First-principles data

Crystal & Symmetry & System & Functional & Result \\
\hline
2H-AgAlO2(21-30) & - & AgO2-terminated, with 2 Al beneath, from the bulk band edges & hybrid DFT (HSE06) & ionization energy 5.9 eV \\
Ca2RhNbO6(001) & P21/c, monoclinic & terminated by 2 O, with RhNb beneath, from the bulk band edges & hybrid DFT (HSE06) & ionization energy 6.0 eV \\
Cu2BeSiTe4 & I-42m, tetragonal & point defect Cu_Be & r2SCAN+rVV10 with HSE06 band edges & transition level above valence band (0/-1) 0.04 eV; transition level below conduction band (0/-1) 0.78 eV \\
double perovskite Ba2MgWO6 & - & point defect V_Mg, at the defect's most favorable μ limit & r2SCAN with HSE06 band edges & formation energy with Fermi level in mid gap 1.01 eV \\